DFT results

crystal, case, method, remark, reaction threshold energy from thermochemistry at 0 K [eV]
dissociative electron attachment to gas-phase Mo(PF3) giving PF3⁻ and Mo, -, ωB97M-V//ωB97X-D3(BJ), not checked against measurements; a ground state's spin is unsure, 0.41
gas-phase dissociative electron attachment e⁻ + ZrCpMe3 → ZrMe3 + Cp⁻, -, r2SCAN-D4//ωB97X-D3(BJ), not checked against measurements, 2.51
dissociative electron attachment to gas-phase SO3 yielding O⁻ and SO2, -, B2GP-PLYP-D3(BJ)//ωB97X-D3(BJ), not checked against measurements, 2.00
gas-phase dissociative ionization e⁻ + Re(O)Me → ReO + CH3⁺ + 2 e⁻, -, B2GP-PLYP-D3(BJ)//ωB97X-D3(BJ), not checked against measurements; a ground state's spin is unsure; lacks the spin-orbit correction, 12.99
gas-phase electron-impact dissociative ionization SF4Cl + e⁻ → F⁺ + SF3Cl + 2e⁻, -, r2SCAN-D4//ωB97X-D3(BJ), not checked against measurements, 19.71
gas-phase ion-pair formation e⁻ + SiCl3(OMe) → SiCl3⁻ + OCH3⁺ (rearranged) + e⁻, -, CCSD(T)//ωB97X-D3(BJ), not checked against measurements, 9.35
gas-phase dissociative ionization e⁻ + W(O)Me → WMe⁺ + O + 2 e⁻, -, ωB97M-V//ωB97X-D3(BJ), not checked against measurements, 14.56
gas-phase dissociative electron attachment e⁻ + CF2CFCF2 → CF2=C=CF2 + F⁻, parent molecule: pentafluoroallyl radical, PBE0-D3(BJ)//ωB97X-D3(BJ), not checked against measurements, -0.37